Computed values

* an O vacancy near the interface of SiO2 on Si3N4 (model 2), 4.2 Å into the amorphous SiO2 from interface 1, at a site bonded to 2 Si: r²SCAN (remark: one site in one model; shallow levels aren't counted) stable charge state across the a-Si3N4 band gap 0.00 e